We ran DFT (PBE) on InCuNi (P3m1) and found that its DOS within ~0.4 eV of E_F is 0.500 states/eV per atom.

When ReNb2WS8 (P-6m2) is calculated with optB88-vdW, the DOS within ~0.4 eV of E_F is 0.537 states/eV per atom.

We ran DFT (r2SCAN) on B2NP (P3m1) and found that its DOS within ~0.4 eV of E_F is 0.167 states/eV per atom.

We ran LAK on VTa3C4 (C2/m) (R-3m atomic arrangement) and found that its DOS within ~0.4 eV of E_F is 0.355 states/eV per atom.

We ran rev-vdW-DF2 on Si5C7 (Amm2) (0.5 GPa) and found that its DOS within ~0.4 eV of E_F is 0.243 states/eV per atom.

When Tl-2201 (CuBa2Tl2O6) (I4/mmm) ([110] axis strained by +4.5%, remaining dimensions unchanged) is calculated with DFT (PBE), the DOS within ~0.4 eV of E_F is 0.109 states/eV per atom and the uniaxial tensile stress (negative in compression) is 4.579 GPa.

When Ti4Zr3N7 (C2/m) is calculated with DFT (PBEsol), the DOS within ~0.4 eV of E_F is 0.399 states/eV per atom.

We ran DFT (r2SCAN) on WMoP2I2 (Pmc21) and found that its DOS within ~0.4 eV of E_F is 0.546 states/eV per atom.

We ran optB86b-vdW on YMn3Nb3Ge6 (P6mm) (-0.8% biaxial strain in the (0001) plane) and found that its DOS within ~0.4 eV of E_F is 0.506 states/eV per atom, its near-E_F spin polarization is 12.61 % and its maximum local spin moment is 2.024 μ_B.

We ran DFT (r2SCAN) on Co3Ni3Sn4TeS3 (Cm) and found that its DOS within ~0.4 eV of E_F is 0.605 states/eV per atom.

When Pt2CoNiSi8 (R3m) is calculated with DFT (r2SCAN), the DOS within ~0.4 eV of E_F is 0.194 states/eV per atom.

We ran GFN1-xTB (tight binding) on Ti2ZrMoS8 (C2/m) and found that its DOS within ~0.4 eV of E_F is 0.796 states/eV per atom, its G_Hill is 14.50 GPa and its E_VRH is 36.85 GPa.

When VW3S8 (Pmm2) (ε_[100] = -1.6%, uniaxial) is calculated with DFT (LDA), the DOS within ~0.4 eV of E_F is 0.236 states/eV per atom.

We ran DFT (PBE) on Al5Nb (P6322) (ε_[0001] = +1.6%, uniaxial) (remark: doubtful: the average over energy may be far from the value at the Fermi level itself, and can even change the other way) and found that its DOS within ~0.4 eV of E_F is 0.509 states/eV per atom.

We ran DFT (PBE) on FeNi4CuS8 (F-43m) (ε_[111] = +1%, uniaxial) and found that its DOS within ~0.4 eV of E_F is 0.576 states/eV per atom.

When ordered Ta0.5Nb0.5C (P-6m2) (P-6m2 atomic arrangement with 25% mixed pairs) is calculated with DFT (PBE), the DOS within ~0.4 eV of E_F is 0.764 states/eV per atom.

We ran DFT (PBE) on Sn4Au3InCu4 (P4mm) ((001) biaxial strain, ε = -0.8%) and found that its DOS within ~0.4 eV of E_F is 0.331 states/eV per atom and its mean in-plane stress (negative in compression) is -0.950 GPa.

When Al2B4N5P (Cm) is calculated with DFT (r2SCAN), the DOS within ~0.4 eV of E_F is 0.086 states/eV per atom.

We ran RPBE on BSCCO-2212 (Cu2CaSr2Bi2O8) (I4/mmm) (remark: doubtful) and found that its DOS within ~0.4 eV of E_F is 0.163 states/eV per atom.

When ordered LiFeP0.5As0.5 (P4mm) (moments aligned ferromagnetically) is calculated with DFT (PBE), the DOS within ~0.4 eV of E_F is 0.548 states/eV per atom, the near-E_F spin polarization is -19.14 % and the maximum local spin moment is 0.211 μ_B.

We ran SCAN on CrTiCN (Cm) (+1.2% biaxial strain in the (001) plane) and found that its DOS within ~0.4 eV of E_F is 0.127 states/eV per atom and its maximum local spin moment is 2.330 μ_B.

We ran DFT (PBE) on W3MoFe8 (P3m1) (-2% biaxial strain in the (10-10) plane) (remark: doubtful) and found that its DOS within ~0.4 eV of E_F is 1.205 states/eV per atom, its near-E_F spin polarization is 4.77 %, its maximum local spin moment is 1.110 μ_B, its strain energy is 15.38 meV per atom and its mean in-plane stress (negative in compression) is -10.07 GPa.

When Lu2ScCd9 (P-3m1) (on the lattice of Lu2ScIn9) is calculated with DFT (PBE), the DOS within ~0.4 eV of E_F is 0.745 states/eV per atom.

When SnCO4 (P4/nbm) is calculated with DFT (LDA) (remark: doubtful), the DOS within ~0.4 eV of E_F is 0.169 states/eV per atom.